Calculated properties

Q: What does r2SCAN+rVV10 give for one He atom in amorphous Nb2O5 (at one cell's bottleneck, in a ring of 7 Nb and 7 O atoms, centred 1.98 Å from the nearest atom of the undisturbed glass, closest contact He to O 2.12 Å, at the transition state) (remark: a learned potential made the glass)?
A: The net charge on the He atom by Bader partitioning is -0.03 e, the maximum host-atom displacement is 0.22 Å and the energy cost of deforming the glass is 0.14 eV.